{"formula": "Ti₅Si₃", "sg": "P6₃/mcm", "case": "Pt interstitial", "xc": "DFT (r2SCAN)", "remark": "a lower electronic state may exist", "magnetic moment on the Pt atom [μ_B]": 0.0, "relaxation volume [Å³]": 19.1, "nearest Pt–Ti separation [Å]": 2.30, "nearest Pt–Si separation [Å]": 2.90}
{"formula": "dissociation of adsorbed CH₃NC(CH₃)NCH₂ into adsorbed CH₃NC(CH₃)NCH and H on Ru(101̄5)", "xc": "rev-vdW-DF2", "C-H bond length in the transition state (breaking bond) [Å]": 1.51, "imaginary frequency of the transition state (magnitude, rigid slab) [cm^-1]": 786, "net QTAIM charge on the adsorbate in the transition state [e]": -0.71, "ZPE difference between transition state and initial state [eV]": -0.16}
{"formula": "hydroxylated monoclinic ZrO2(-111), with 4.5 bridging OH per nm²", "case": "reaction O-H* + Hf(OtBu)4 → O-Hf(OtBu)3* + tBuOH (Hf(OtBu)4 = tetrakis(tert-butoxo)hafnium), 1.33 nm² cell", "xc": "ωB97M-V//r2SCAN+rVV10", "remark": "not checked against measurements", "ΔE_rxn (separated reactants → adsorbed products) [eV]": -2.34, "overall energy change of reaction from isolated reactants to isolated products [eV]": -1.73, "E(separated products) − E(separated reactants), with the surface annealed [eV]": -1.94, "byproduct desorption energy, E_des [eV]": 0.61}
{"formula": "aqueous [SnCl(OH)3(H2O)2]", "case": "distorted octahedral, singlet", "xc": "B3LYP-D4/C-PCM with no outer waters", "highest harmonic vibrational frequency [cm^-1]": 3803}
{"formula": "Y-substituted wurtzite AlN (25% of all cation sites) with substitution limited to every second c-plane cation layer", "case": "Al₃₆Y₁₂N₄₈ supercell, zero stress, monodomain", "xc": "hybrid DFT (HSE06)", "remark": "not checked against measurements", "piezoelectric stress coefficient e33 [C m⁻²]": 1.47, "piezoelectric stress coefficient e31 [C m⁻²]": -0.53, "piezoelectric stress coefficient e15 [C m⁻²]": -0.48, "effective thin-film piezoelectric coefficient e31,f [C m⁻²]": -1.16}
{"formula": "interstitial H near the interface of nitrided SiO2 on 4H-SiC(11-20)", "case": "site in a-SiO₂ at 3.8 Å from interface no. 2, bound to 1 N in the +1 state and to 1 Si in the -1 state", "xc": "DFT (r2SCAN)", "remark": "one site in one model; one charge is only metastable; its depth differs with its charge; the same calculation in HSE06 missed its lab check", "ε(+1/0) − E_VBM, 4H-SiC [eV]": 3.22}
{"formula": "reaction Mo(CO)₃(PF₃)(g) + e⁻ → Mo(CO)₃(g) + PF₃⁺(g) + 2e⁻", "xc": "r2SCAN-D4//ωB97X-D3(BJ)", "remark": "not checked against measurements", "0 K thermochemical threshold energy [eV]": 12.50}
{"formula": "NiSi", "sg": "Pnma", "case": "Ir on the Si site", "xc": "PBEsol + defect scattering theory", "remark": "not checked against measurements", "Tr(Δρ_0)/(3c) (c → 0) [μΩ cm per at.%]": 26.5}